Calculated properties

[rVV10] CrSe2, sheet, two layers, turned 180°, Se over Se: DOS near E_F (about ±0.2 eV) = 0.783 states/eV per atom, near-E_F spin polarization = 80.96 %, largest local magnetic moment (spin contribution) = 2.354 μ_B, bilayer E_bind per unit area = 0.331 J/m2